According to r2SCAN on HSE06 geometries, W on Al's site in wurtzite AlN (P63mc) (charge +2, spin 1/2, about Cs symmetry, nucleus: Al with 4 N at 1.85 to 1.99 Å, 3.05 Å from the atom with the most spin, mean of 2 alike) has a ²⁷Al C<sub>Q</sub> of 11.7 MHz and a N↑ − N↓ in the atom's Voronoi cell of 0.003 electrons.